{"compound": "Bi6SeS2Te6", "system": "two-dimensional structure", "method": "MACE-MPA-0 (machine-learned potential)", "remark": "doubtful: the cell and its end members may not have kept one structure", "E_mix (reference: Bi2SeTe2 and Bi2STe2 sheets of the same type) [meV per atom]": 2.475}
{"compound": "Bi6Se2STe6", "system": "two-dimensional structure", "method": "DFT (PBEsol)", "remark": "doubtful: the cell and its end members may not have kept one structure", "E_mix (reference: Bi2SeTe2 and Bi2STe2 sheets of the same type) [meV per atom]": 2.286}